Computed values

## rhombohedral AgGaTe₂ [R3m, #160], fixed AgInTe₂ cell
vdW-DF-cx results
density of states within about 0.2 eV of the Fermi level: 0.287 states/eV per atom
mean Fermi velocity: 3.277 10⁵ m/s

## tetragonal Ca₃PdAg₂ [P4/mmm, #123]
DFT-r2SCAN results
remark: doubtful
density of states within about 0.2 eV of the Fermi level: 0.494 states/eV per atom

## Zr5Ru [Cmmm], on the lattice of Nb5Ru
HISS results
density of states within about 0.2 eV of the Fermi level: 0.705 states/eV per atom

## orthorhombic Ni₂CuIn [Pmmm, #47]
DFT (LDA) results
density of states within about 0.2 eV of the Fermi level: 0.434 states/eV per atom
mean Fermi velocity: 5.056 10⁵ m/s
energy relative to the I4/mmm structure: 52.13 meV/atom

## tetragonal NbPtAl₂ [P4/mmm, #123], -0.75% uniaxial deformation along [001]
MN15-L results
density of states within about 0.2 eV of the Fermi level: 0.425 states/eV per atom
mean Fermi velocity: 4.758 10⁵ m/s

## trigonal BaLaAg₂Sn₂ [P3̄m1, #164]
WC results
density of states within about 0.2 eV of the Fermi level: 0.408 states/eV per atom

## Cd3IrAu2 [P4/mmm]
r²SCAN+D3(BJ)-ATM results
density of states within about 0.2 eV of the Fermi level: 0.344 states/eV per atom

## orthorhombic Pd₅Ag₃ [Cmmm, #65]
rMS-RPBEl results
density of states within about 0.2 eV of the Fermi level: 0.815 states/eV per atom

## monoclinic Co₂Fe [C2/c, #15]
vdW-DF2 results
density of states within about 0.2 eV of the Fermi level: 0.981 states/eV per atom
spin polarisation near the Fermi level: -65.30 %
largest spin moment on one atom: 2.557 μB

## ZrTaSi2 [P21/m]
MS-PBEl results
density of states within about 0.2 eV of the Fermi level: 0.431 states/eV per atom

## Mg2WAu3 [P4/mmm]
DFT-PBEsol results
density of states within about 0.2 eV of the Fermi level: 0.447 states/eV per atom
Drude plasma energy (mean over directions): 5.912 eV
Drude plasma energy (in the basal plane): 6.657 eV
Drude plasma energy (along c): 4.027 eV
resistivity times mean free path, ρλ (mean over directions): 10.88 10⁻¹⁶ Ω m²
resistivity times mean free path, ρλ (in the basal plane): 9.181 10⁻¹⁶ Ω m²

## Au2PdIn [I-4m2]
r²SCAN+rVV10 results
density of states within about 0.2 eV of the Fermi level: 0.369 states/eV per atom